Simulation summary

PdSb$_{2}$ (space group Pa$\bar{3}$), on the lattice of AuSb2
functional: PBE
DOS near E$_{F}$ (about ±0.4 eV): 0.459 states/eV per atom

In (space group I4/mmm)
functional: r2SCAN
DOS near E$_{F}$ (about ±0.4 eV): 0.410 states/eV per atom

AlB2-type VB2 (space group P6/mmm)
functional: RPBE
DOS near E$_{F}$ (about ±0.4 eV): 0.389 states/eV per atom

OsSe$_{2}$ (space group Pa$\bar{3}$)
functional: PBEsol
remark: doubtful
DOS near E$_{F}$ (about ±0.4 eV): 0.082 states/eV per atom